Calculated properties

- InGaZnO4 (P2/m), Hf on In's site next to a vacancy of Zn, Ga and Zn ordered in rows, charge -1, on the In site with 6 O at 2.17 to 2.23 Å, atom: O with 1 Hf at 1.99 Å and 2 In at 2.10 to 2.11 Å, 2.0 Å from the defect: HSE06 ΔSCF on r²SCAN geometries (remark: such values missed their lab check) O 1s core-level shift relative to the same site in the perfect crystal -0.90 eV, O 1s core-level binding energy shift relative to the average over O sites in the perfect crystal -1.13 eV